Task: estimate the r2SCAN result for Ti4WGe5Sb5 [P4/nmm].
Answer: average volume per atom 18.6 Å3/atom

Task: estimate the r2SCAN result for triclinic K6FeSi8 [P-1] (without spin polarization).
Answer: ΔEf 0.01 eV per atom

Task: estimate the HSE06 result for orthorhombic Mg3HgO2F4 [Cmcm].
Answer: average volume per atom 14.7 Å3/atom

Task: estimate the r2SCAN+rVV10 result for orthorhombic Sr4GeTe2 [Pbam].
Answer: shear modulus 17 GPa and Young's modulus of elasticity 42 GPa

Q: What does r2SCAN give for tetragonal Sc3HfSiO4(AsO4)3 [P-4m2]?
A: The magnetic moment is 0.00 μ_B/atom.

Task: estimate the r2SCAN result for the (112) surface of BaIrSi3 [I4mm].
Answer: surface energy σ 0.94 J/m2

Task: estimate the HSE06 result for monoclinic BC9N2 [Pm].
Answer: computed energy gap 0.00 eV

Q: What does HSE06+D3 give for monoclinic Cs4LiAg3Te2S2 [P2]?
A: The magnetic moment is 0.00 μ_B/atom.

Q: What does r2SCAN+rVV10 give for tetragonal Rb2TeCl4(301) surface [I4/mmm]?
A: The surface energy σ is 0.22 J/m2.

Task: estimate the the study of a defect (r2SCAN, against HSE06's band edges) result for an interstitial Au atom in reidite-type hafnium orthosilicate.
Answer: E_f(defect) at EF = (EV + EC)/2 for the most favorable chemical potentials 8.91 eV and gold interstitial defect formation energy relative to the pure element, with the Fermi level at midgap 8.91 eV

Task: estimate the OFR2 result for Fe3TiN4 [R-3m].
Answer: ΔEf -0.44 eV per atom

Task: estimate the r2SCAN+rVV10, against HSE06's band edges result for P on S's site in realgar (As4S4) [P21/c].
Answer: depth of the defect's deepest level from the nearer band edge 1.01 eV, EC − ED 2.03 eV and EA − EV of the dopant 1.01 eV

Q: What does r2SCAN give for Hf2Zr4Pb2SnC4 [R3m]?
A: The ΔEf is -0.82 eV per atom.

Task: estimate the HSE06 result for orthorhombic perovskite cadmium hafnate.
Answer: computed minimum direct band gap 4.05 eV

Q: What does r2SCAN+rVV10 give for TaGa3 [I4/mmm]?
A: The magnetic moment is 0.00 μ_B/atom.

Task: estimate the PBEsol result for orthorhombic Ti2ReBe [Pmma].
Answer: magnetic moment 0.00 μ_B/atom